{"formula": "NiSi5P4", "sg": "I-4", "xc": "r²SCAN", "formation energy [eV atom⁻¹]": -0.23}
{"formula": "AlZnLiF6", "sg": "P312", "case": "temperature: 300", "xc": "Boltzmann equation in PET-MAD, on a structure that the potential relaxed and DFT didn't", "κC/(κP + κC) at 300 K (phonon BTE, ML potential) [%]": 8.00, "four-phonon scattering fraction for heat-carrying phonons at 300 K (BTE, MLIP) [%]": 6.0, "cutoff MFP giving half of the total lattice thermal conductivity at 300 K by the BTE with a machine-learned force field [nm]": 16.7, "phonon thermal conductivity along a at 300 K from the BTE with MLIP force constants [W m-1 K-1]": 5.45, "lattice contribution to the thermal conductivity along b at 300 K (Boltzmann transport, ML interatomic potential) [W m-1 K-1]": 5.45, "c-axis lattice thermal conductivity at 300 K from the Boltzmann transport equation with a machine-learned potential [W m-1 K-1]": 6.07}
{"formula": "Rh3Ir5Sb8Se6S2", "sg": "P1", "xc": "r²SCAN", "theoretical electronic band gap [eV]": 1.04}
{"formula": "GaNi2Sc7", "sg": "P42/nmc", "xc": "r2SCAN, from the Fermi surface", "mean free-carrier plasma frequency ωpl [eV]": 0.83}
{"formula": "InCsSb4", "sg": "Pnma", "case": "temperature: 300, bands: hse06, carriers: electrons, doping: 19", "xc": "perturbation theory (r2SCAN)", "high-frequency dielectric constant ε∞ used in the AMSET calculation": 10.0}
{"formula": "CaTi3N4", "sg": "R-3m", "xc": "r²SCAN", "ρλ [10⁻¹⁶ Ω m²]": 18.1, "minimum ρλ over the transport axes [10⁻¹⁶ Ω m²]": 15.9, "(ρλ)_max (worst axis) [10⁻¹⁶ Ω m²]": 25.2, "majority-minus-minority spin polarisation of the current [%]": 0.00}
{"formula": "Ni3In2Ga", "sg": "P-6m2", "xc": "r²SCAN", "crystallographic density Dx [g cm⁻³]": 8.26, "energy above the convex hull of competing phases [meV/atom]": 17, "energy of cohesion [eV atom⁻¹]": 3.87, "DOS(EF) [per eV per atom]": 0.44}
{"formula": "Mn4AgO8", "sg": "Cm", "case": "temperature: 300", "xc": "Boltzmann equation in the hybrid HSE06", "HSE06 average phonon linewidth-to-frequency ratio at 300 K [%]": 2.1, "coherence fraction κC/κL at 300 K (HSE06, BTE) [%]": 2.06}
{"formula": "AlLaLi2Se4", "sg": "I-42m", "xc": "r²SCAN", "ε_elec from r2SCAN": 6.17}
{"formula": "AlGaDy", "sg": "P63/mmc", "case": "(11-20) slab", "xc": "r²SCAN", "E_vac − EF [eV]": 4.25}
{"formula": "Na4Fe3Ge3O15", "sg": "P-4", "xc": "r2SCAN+U", "formation energy [eV atom⁻¹]": -1.68}
{"formula": "Cu2SiTe3", "sg": "P42/mnm", "case": "(100) surface", "xc": "r²SCAN", "surface energy γ [J/m²]": 0.23}